Computed values

| Compound | Symmetry | System | Theory | Remark | Result |
|---|---|---|---|---|---|
| polar dissociation of an isolated Mo(CO)2(PF3) molecule to Mo(CO)2⁺ and PF3⁻ by electron impact | - | - | PBE0-D3(BJ)//ωB97X-D3(BJ) | not checked against measurements | thermodynamic threshold (T = 0 K) 9.77 eV |
| gaseous Rh(EtCp)2 | - | name: bis(ethylcyclopentadienyl)rhodium | ωB97M-V//ωB97X-D3(BJ) | - | energy of the relaxed cation relative to the cation at the neutral geometry -0.36 eV |
| O(2×1)/Mo(110) with threefold-hollow adsorption at θ_O = 0.5 | - | surface Mo atom (bonded to O and 10 Mo, and to N of the adsorbate; 1.0 Å below the adsorbate-free surface's top heavy atom) beside the adsorbed product of the step SiMe3(NMe2) → SiMe3* + NMe2*, adsorbate coverage of 0.89 per nm² | r2SCAN+rVV10 | the product may have lower forms | length of the Mo–O bond 2.06 Å; shortest Mo–Mo bond length 2.59 Å; longest Mo–Mo bond length 3.23 Å; d(Mo–N_ads) 2.16 Å |
| a-SiO2 with a surface OH coverage of 4.1 per nm² | - | (cyclopentadienyl)tris(dimethylamido)hafnium adsorbed on a full inhibitor layer of methanesulfonic acid (bound by MeSO3H + OH* → CH3SO3* + H2O; 3.4 per nm²), 1.45 nm² slab cell, gas phase at 10 Pa | transition-state theory on ωB97M-V//r2SCAN+rVV10 | not checked against measurements; one patch of a glass that a learned potential made; the slab has a lower form; with estimated vibrations | log10 of the equilibrium fractional coverage by the intact molecule at 250 °C, ignoring reactions -8.0 |
| [Hf(HPO4)(OH)3(H2O)2]⁻ anion in water | - | distorted octahedral, singlet, ligand bound by 1 phosphoryl O, protonated at phosphoryl O; ligand, in any protonation state: phosphate | ωB97M-V/SMD//B3LYP-D4 with no outer waters | - | IAO charge on Hf 1.70 e; IAO fragment charge of the HPO4 ligand -1.42 e; IAO charge per coordinated H2O (avg.) 0.10 e; mean IAO partial charge on the OH ligands -0.49 e; max q_IAO(H) 0.427 e |
| wurtzite ZnO doped with 8.33% Mg on the cation sites | - | zero stress, one Zn44Mg4O48 special quasirandom structure (SQS) | r2SCAN meta-GGA | the same calculation in r2SCAN+rVV10 missed its lab check | ε_∞,⊥ 4.12; ε_∞,∥ 4.19 |
| the gas-phase reaction Al(CH3CH(CH2)CH3)2(hfac) → Al(CH3CH(CH2)CH3)(hfac) + CH3CH(CH2)CH3 | - | hfac: hexafluoroacetylacetonate | ωB97M-V//PBE0-D3(BJ) | not checked against measurements | reaction enthalpy at 298 K 238.3 kJ/mol |
| gaseous Ru(cod) | - | name: (1,5-cyclooctadiene)ruthenium | ωB97X-D3(BJ) | - | Hirshfeld charge of the ruthenium atom 0.34 e; Hirshfeld charge on the 1,5-cyclooctadiene ligand -0.34 e |
| gaseous CF3NO | - | name: trifluoronitrosomethane | r2SCAN-D4//ωB97X-D3(BJ) | this method's mean absolute error is over its lab check's limit | vertical IE 10.61 eV; adiabatic electron affinity E_ea 1.96 eV |
| SiH4* → SiH3* + H* on Si-terminated C54-TiSi2(111) (8.8 preadsorbed Si/nm²) | - | lateral cell area: 1.36 nm² | harmonic transition-state theory on r2SCAN+rVV10//rev-vdW-DF2 | the same calculation in rev-vdW-DF2 missed its lab check on clean surfaces' barriers | log10 of the forward rate coefficient in s⁻¹ at 200 °C 2.5; log10 of the forward rate coefficient in s⁻¹ at 300 °C 4.0; log10 of the forward rate coefficient in s⁻¹ at 400 °C 5.1; lg(k_rev/s⁻¹) at 300 °C, site-normalised, unit coverages -1.3; log₁₀ of the surface reaction probability per collision from the gas phase at 300 °C -8.0 |
| ion-pair process e⁻ + AlCl2(OH2) → [AlCl2]⁻ + [H2O]⁺ + e⁻ (gas phase) | - | - | PBE0-D3(BJ)//ωB97X-D3(BJ) | not checked against measurements | thermodynamic threshold (T = 0 K) 11.00 eV |
| Lu3Os | No. 62 | r2SCAN-optimized geometry with lattice parameters c < a < b | LAK + Boltzmann transport with a constant mean free path | the same calculation in r2SCAN missed its lab check | low-field ordinary Hall constant at 295 K for a field applied along the a direction (positive if hole-like) -5.88 ×10⁻¹⁰ m³/C; weak-field ordinary Hall coefficient at 295 K with the magnetic field along the b axis -14.8 ×10⁻¹⁰ m³/C; 295 K low-field ordinary Hall coefficient (B along c, electrons negative, holes positive) -3.56 ×10⁻¹⁰ m³/C; directional mean of the ordinary Hall coefficient for ω_cτ ≪ 1 at 295 K (R_H < 0 for electrons) -8.09 ×10⁻¹⁰ m³/C |